Task: estimate the r2SCAN result for the Sc2MgZr (001) surface (P4/mmm) (top layer Mg, then Sc and, on the other side, top layer Sc, then Zr).
Answer: mean surface energy 1.01 J/m² and mean tensile surface stress averaged over directions 0.6 N/m

Q: What does r2SCAN+rVV10 give for an excess electron self-trapped as a small polaron in Sc2TeS2 (Immm) (remark: no self-trapped carrier was found)?
A: The trapping energy is 0.00 eV.

Q: What does r2SCAN give for the zinc-blende Sn0.5Ge0.5 (110) surface (top layer SnGe, then SnGe)?
A: The surface energy is 0.85 J/m².

Task: estimate the r2SCAN result for a neutral Fe vacancy in Fe5B2P (I4/mcm) (site 4c at 0 0 0, Fe-rich).
Answer: unrelaxed formation energy 1.39 eV and change of net moment -3.2 μB

Task: estimate the r2SCAN with HSE06 band edges result for Zn on Ge's site in chalcopyrite ZnGeAs2 (I-42d) (remark: further charges may be stable).
Answer: transition level above valence band (0/-1) 0.07 eV, transition level below conduction band (0/-1) 0.96 eV, transition level above valence band (-1/-2) 0.30 eV and transition level below conduction band (-1/-2) 0.73 eV

Task: estimate the r2SCAN with HSE06 band edges result for Zn on In's site in In2S3 (I41/amd) (site 8e at 0 0.25 0.2).
Answer: unpaired electrons (charge +2) 1, unpaired electrons (charge +1) 0.00, unpaired electrons (charge 0) 1 and unpaired electrons (charge -1) 0.00

Task: estimate the r2SCAN+rVV10 result for a neutral Se vacancy in CuGaTeSe (Cc) (Se-rich).
Answer: formation energy 2.93 eV

Q: What does r2SCAN give for the (001) surface plane of AuPO4 (gold(III) phosphate) (C2/c) (top layer half a plane of Au, then O)?
A: The surface energy is 1.12 J/m².

Task: estimate the r2SCAN with HSE06 band edges result for a Zn vacancy in ZnGa2O4 (zinc gallate) (Imma) (growth conditions giving the lowest defect formation energy) (remark: further charges may be stable).
Answer: formation energy with Fermi level in mid gap 2.88 eV

Q: What does HSE06 give for the (110) surface plane of BaMoO4 (barium molybdate) (I41/amd) (top layer 2 O, then BaMo, from the bulk band edges)?
A: The ionization energy is 8.48 eV.

Q: What does r2SCAN with HSE06 band edges give for a Sr vacancy in Sr7GeN6 (Pbcn) (Wyckoff position 8d at (0.04, 0.24, 0.52))?
A: The emission width at 300 K (electron capture at charge -1) is 0.36 eV.

Task: estimate the r2SCAN+rVV10 result for Ba2RuIrSi2 (P-4m2).
Answer: nearest neighbours (Ir–Si) 2.37 Å, nearest neighbours (Ru–Si) 2.37 Å and nearest neighbours (Ba–Si) 3.39 Å